Computed values

Ba4RhAsBr2 (P2/m) was studied in GGA-PBEsol, where its Voigt–Reuss–Hill shear modulus equals 15.87 GPa, its VRH-averaged elastic modulus E equals 40.56 GPa, its ν_VRH equals 0.278, its aggregate compressional wave velocity VP equals 3.144 km/s, its aggregate shear-wave velocity VS equals 1.744 km/s and its Debye temperature from elastic constants equals 176.3 K.
In3Ga2AlAs6 (Pmm2) was studied in GGA-PBEsol, where its Voigt–Reuss–Hill shear modulus equals 32.63 GPa, its VRH-averaged elastic modulus E equals 83.31 GPa, its ν_VRH equals 0.277, its hardness (Vickers, empirical estimate) equals 4.927 GPa, its aggregate compressional wave velocity VP equals 4.488 km/s and its aggregate shear-wave velocity VS equals 2.494 km/s.
InAl4AsSb4 (R3m) was studied in PET-OMAD-S (machine-learned potential), where its Voigt–Reuss–Hill shear modulus equals 27.72 GPa, its VRH-averaged elastic modulus E equals 70.12 GPa, its elastic modulus C11 equals 92.23 GPa, its elastic modulus C12 equals 30.83 GPa, its elastic modulus C13 equals 25.89 GPa and its elastic modulus C33 equals 97.94 GPa.
Within r²SCAN, InGa4P2As3 (I-4m2) is found to have a Voigt–Reuss–Hill shear modulus of 46.28 GPa, a VRH-averaged elastic modulus E of 115.0 GPa, an elastic modulus C11 of 144.3 GPa, an elastic modulus C12 of 25.46 GPa and an elastic modulus C13 of 53.25 GPa.
Within DFT-LDA, AuCuF6 (R-3) (remark: doubtful: it relaxed to a cell whose proportions differ from the given one's by over 8%) is found to have a Voigt–Reuss–Hill shear modulus of 21.25 GPa, a VRH-averaged elastic modulus E of 55.44 GPa, an elastic modulus C11 of 64.15 GPa, an elastic modulus C12 of 22.60 GPa, an elastic modulus C13 of 47.28 GPa and an elastic modulus C33 of 101.9 GPa.
Within GGA-PBEsol, CaGa2Te4 (Cccm) is found to have a Voigt–Reuss–Hill shear modulus of 17.43 GPa, a VRH-averaged elastic modulus E of 43.75 GPa, a maximum phonon frequency at Γ (simulation cell) of 234.5 1/cm, a ν_VRH of 0.255, an aggregate compressional wave velocity VP of 3.127 km/s and an aggregate shear-wave velocity VS of 1.792 km/s.
Within PET-OMat-S (machine-learned potential), LaCoH6 (R-3m) is found to have a Voigt–Reuss–Hill shear modulus of 43.95 GPa, a VRH-averaged elastic modulus E of 108.5 GPa, an elastic modulus C11 of 147.4 GPa, an elastic modulus C12 of 36.38 GPa, an elastic modulus C13 of 33.49 GPa and an elastic modulus C33 of 115.3 GPa.
Within SevenNet-l3i5 (machine-learned potential), BiScO2S (P4mm) is found to have a Voigt–Reuss–Hill shear modulus of 20.63 GPa, a VRH-averaged elastic modulus E of 57.47 GPa, an elastic modulus C11 of 156.8 GPa, an elastic modulus C12 of 82.73 GPa, an elastic modulus C13 of 63.78 GPa and an elastic modulus C33 of 101.5 GPa.
Cd2Hg2ZnSe5 (R3m) was studied in GGA-PBEsol, where its Voigt–Reuss–Hill shear modulus equals 16.13 GPa, its VRH-averaged elastic modulus E equals 43.95 GPa, its elastic modulus C11 equals 77.89 GPa, its elastic modulus C12 equals 41.46 GPa, its elastic modulus C13 equals 38.22 GPa and its elastic modulus C33 equals 88.80 GPa.
Within PET-OMat-S (machine-learned potential), GeSi9 (R3m) is found to have a Voigt–Reuss–Hill shear modulus of 58.87 GPa, a VRH-averaged elastic modulus E of 143.2 GPa, an elastic modulus C11 of 170.4 GPa, an elastic modulus C12 of 45.35 GPa, an elastic modulus C13 of 36.63 GPa and an elastic modulus C33 of 178.6 GPa.
Cd6Te5Se (P31m) was studied in SevenNet-0 (machine-learned potential), where its Voigt–Reuss–Hill shear modulus equals 10.12 GPa, its VRH-averaged elastic modulus E equals 27.78 GPa, its elastic modulus C11 equals 49.44 GPa, its elastic modulus C12 equals 31.16 GPa, its elastic modulus C13 equals 26.58 GPa and its elastic modulus C33 equals 58.45 GPa.
Within PET-MAD-S 1.6 (machine-learned potential), BeMg3TeS3 (R3m) is found to have a Voigt–Reuss–Hill shear modulus of 25.18 GPa, a VRH-averaged elastic modulus E of 65.94 GPa, an elastic modulus C11 of 95.57 GPa, an elastic modulus C12 of 36.19 GPa, an elastic modulus C13 of 37.07 GPa and an elastic modulus C33 of 107.2 GPa.